HISS predicts that Br_{O} in baddeleyite-type hafnium(IV) oxide (O site, CN = 3 (Hf), d_avg = 2.08 Å, M = 1 μB (q = +2), 0 μB (q = +1)) (remark: it has rearranged away from the named sites; one charge is never the lowest (negative U); such values missed their lab check) has a photon energy of vertical emission on electron capture at charge +2, if radiative of 3.95 eV.